Simulation summary

With HSE06+D3, we obtain for tetragonal CO2 [P42/mnm, tetragonal] (under 0.5 GPa pressure) a minimum optical phonon frequency ω_min at the Γ point (imaginary modes negative) of 97.33 cm⁻¹.

With DFT-r2SCAN, we obtain for tetragonal EuSi2 [I41/amd, tetragonal] a minimum optical phonon frequency ω_min at the Γ point (imaginary modes negative) of 100.1 cm⁻¹.